Formula, Symmetry, Case, Functional, Result
orthorhombic aluminum hafnium titanium oxide (Al4HfTiO10), "Amm2, orthorhombic", "substitutional N on the O site (next to 2 Al and 2 Hf), 5% N", PBEsol, calculated largest gap near EF 2.784 eV; calculated occupied-unoccupied gap 0.000 eV
WC-type tantalum mononitride(11-20) slab, -, 5.9 Å film, PET-OMat-S (machine-learned potential), surface energy 2.56 J/m^2